Simulation summary

Task: estimate the PBE0-D3(BJ) on r2SCAN+rVV10 geometries result for one HF molecule in As2Se3 in the amorphous state (remark: not checked against measurements; a learned potential made the glass; in some cells a lower path may be missing, or the gas only turns or shifts at the saddle).
Answer: median percolation barrier for permeation through 5 glass cells, each measured from the free gas 0.27 eV and activation energy for diffusion, from the most stable site to the top of the easiest path through the glass (median of 5 cells) 0.72 eV

Q: What does PBE0-D3(BJ) on r2SCAN+rVV10 geometries give for one N2 molecule in TiSi2O6 in the amorphous state (at one cell's bottleneck, in a ring of 3 Ti, 3 Si and 6 O atoms, centred 2.08 Å from the nearest atom of the undisturbed glass, closest contact N to O 2.59 Å) (remark: not checked against measurements; a learned potential made the glass)?
A: The bottleneck energy of the easiest permeation path through the glass, relative to the permeant in vacuum is 1.25 eV and the diffusion activation energy E_D (maximum along the most favourable pathway through the glass, measured from the most stable site) is 1.56 eV.